{"formula": "In0.1875Al0.8125As/Si0.09375Ge0.90625 on Ge(110)", "xc": "HSE06 + spin-orbit coupling", "valence-band edge of In0.1875Al0.8125As above that of Si0.09375Ge0.90625 [eV]": -0.935, "calculated band gap of In0.1875Al0.8125As [eV]": 1.777, "calculated band gap of Si0.09375Ge0.90625 [eV]": 0.749}
{"formula": "La3V on amorphous ZrO2", "xc": "r²SCAN with HSE06 band edges", "remark": "a learned potential made the glass; doubtful", "Φ_Bp [eV]": 4.264}